| formula | system | functional | remark | segregation energy at the most stable site, relative to an interstitial site in bulk Mo (negative = favorable segregation) [eV] |
|---|---|---|---|---|
| carbon at the Σ7 (321)[-111] symmetric tilt grain boundary in body-centered cubic molybdenum | 0.93 nm² per solute atom | RPBE | the same calculation in r2SCAN missed its lab check | -1.62 |
| C at the Mo(110)/TiN(111) coincidence interface with N-terminated TiN | one impurity atom per 0.98 nm², near-coincidence match of 14:13 surface cells, in-plane rotation 0.8°, misfit accommodated by straining TiN 0.2% and -2.7% | RPBE | not checked against measurements; an idealized interface, with no sites tried inside the TiN | -1.49 |